First-principles data

Formula & Case & Functional & Remark & IR intensity per cell from the dynamic dipole normal to the surface [km/mol] \\
\hline
Si (001) (2×1 phase, H-capped elsewhere) & band of the rock of GeH3 bonded to Ge (4 modes per cell) at the reacting site after the step Ge2H6(g) → GeH3* + GeH3* (at the two atoms of one dimer (bare Ge and bare Ge)), slab model with a cell area of 2.4 nm² & rev-vdW-DF2 & not checked against measurements; the product may have lower forms & 1.1 \\